First-principles data

Task: estimate the DFT (PBEsol) result for monoclinic In₂Al₂GaP₅ (C2, monoclinic) (with the lattice vectors of In₂Al₂GaAs₅).
Answer: mean distance to the closest neighbouring atom 2.487 angstrom and P-site bond length averaged over the 4 nearest neighbours 2.528 angstrom